DFT results

ZrTa2Au (Ama2) was studied in r²SCAN, where its DOS near EF (about ±0.4 eV) equals 0.751 states/eV per atom.
A (101̄0)-oriented film of VP (about 8 Å thick, with As for the outermost P) was studied in GGA-PBEsol, where its DOS near EF (about ±0.2 eV) equals 0.930 states/eV per atom, its spin polarization P close to the Fermi level equals -5.02 % and its maximum spin magnetic moment on a single atom equals 0.437 Bohr magnetons.
Within r²SCAN, I substituting for Se (next to 6 Pb) in Pb2SnSe3 (P-3m1) (1 in 12) is found to have a unit-cell parameter a of 4.399 Å, a c of 10.57 Å, a ⟨d⟩ from the doped site to its 6 NNs of 3.295 Å and a volumetric strain based on volume per atom of 2.503 %.
Within rSCAN, a sheet of InSe (R3m) (2 layers) is found to have an ionisation energy of 5.96 eV.